Simulation summary

[DFT-PBEsol] Cs3F2Br (P-3m1): formation energy = -2.38 eV atom⁻¹
[PET-OMat-S (machine-learned potential)] ordered Mg₀.₅Cd₀.₅S (Pmmn, #59): formation energy = -0.95 eV atom⁻¹
[r²SCAN+rVV10] ZrV₂CN₂ (Imm2, #44): formation energy = -1.17 eV atom⁻¹
[HSE06+D3(BJ)] BaGa₂H₆ (R3m, #160): formation energy = -0.12 eV atom⁻¹
[r²SCAN+D3(BJ)] Sr₂SBr₂ (R3̄m, #166): formation energy = -2.56 eV atom⁻¹
[DFT-r2SCAN] TiV₂C₂ (R3̄m, #166): formation energy = -0.79 eV atom⁻¹
[PET-OMAD-S (machine-learned potential)] TiVGe (Pmmn, #59) (remark: doubtful: it relaxed to a cell whose proportions differ from the given one's by over 8%): formation energy = -0.63 eV atom⁻¹
[r²SCAN+SOC] Y₂ScIn₃Se₆ (C2/m, #12): formation energy = -1.46 eV atom⁻¹
[SCAN] ordered MgS₀.₅Se₀.₂₅Te₀.₂₅ (R3m, #160) (remark: doubtful: it includes the strain energy of another functional's geometry): formation energy = -1.40 eV atom⁻¹
[DFT-PBEsol] ordered Ga₀.₇₅Al₀.₂₅As₀.₂₅Sb₀.₂₅P₀.₅ (Pmm2, #25): formation energy = -0.30 eV atom⁻¹
[SevenNet-l3i5 (machine-learned potential)] LuCoH₆ (R3̄m, #166): formation energy = -0.27 eV atom⁻¹
[DFT-HSE06] ordered Ga₀.₅Al₁.₅NSb (P3m1, #156) (remark: doubtful: it includes the strain energy of another functional's geometry): formation energy = -0.25 eV atom⁻¹
[SOGGA11] LaAg2Si2 (I4/mmm): formation energy = -0.48 eV atom⁻¹
[DFT-PBEsol] TaMo4CN4 (P3m1): formation energy = -0.63 eV atom⁻¹
[DFT-HSE06] ordered Ba₂Mg₀.₅Zn₀.₅ (P4/mmm, #123): formation energy = -0.09 eV atom⁻¹
[optPBE-vdW] CdHg4Se5 (I-4m2): formation energy = -0.21 eV atom⁻¹
[DFT-PBEsol] CsBaCl3 (P4/mbm): formation energy = -2.35 eV atom⁻¹
[DFT-r2SCAN] Nb₆Mn₄AgPd (I4/mmm, #139): formation energy = 0.06 eV atom⁻¹
[r²SCAN+D3(BJ)] Zn₂Ga₂O₅ (R3m, #160): formation energy = -1.86 eV atom⁻¹
[r²SCAN+rVV10] ordered PtS₀.₅SeTe₀.₅ (P3m1, #156): formation energy = -0.41 eV atom⁻¹
[BLYP] WPtCu (P6̄m2, #187): formation energy = -0.02 eV atom⁻¹
[PET-MAD-S 1.6+D3(BJ) (machine-learned potential)] ordered RbCd₀.₅Zn₀.₅P (P6̄m2, #187): formation energy = -0.49 eV atom⁻¹
[DFT-PBEsol] Co₂Al₃RuCu₂ (I4mm, #107) (remark: doubtful: it relaxed to a cell whose proportions differ from the given one's by over 8%): formation energy = -0.23 eV atom⁻¹
[DFT-PBEsol] Ca₄LaYSe₆ (C2/m, #12): formation energy = -1.99 eV atom⁻¹
[vdW-DF3-opt2] V₄C (I4₁/amd, #141) (remark: doubtful: it includes the strain energy of another functional's geometry): formation energy = -0.23 eV atom⁻¹
[MACE-MPA-0 (machine-learned potential)] PtNiSi2 (Pmc21): formation energy = -0.58 eV atom⁻¹
[BEEF-vdW] Hf₆Al₃CN₂ (C2/m, #12): formation energy = -0.90 eV atom⁻¹
[DFT-r2SCAN] ordered AlAs₀.₂₅Sb₀.₇₅ (I4̄2m, #121): formation energy = -0.34 eV atom⁻¹
[BEEF-vdW] Pd₂CuSn₂ (P3̄m1, #164): formation energy = -0.32 eV atom⁻¹
[BEEF-vdW] Ga₇As₄Sb₃ (R3m, #160) (remark: doubtful: it includes the strain energy of another functional's geometry): formation energy = -0.22 eV atom⁻¹
[PET-OMAD-S (machine-learned potential)] Hf₂InAlC (P4/mmm, #123): formation energy = -0.36 eV atom⁻¹
[PET-OMAD-S (machine-learned potential)] Hf₃TaCN₃ (Pm3̄m, #221): formation energy = -1.53 eV atom⁻¹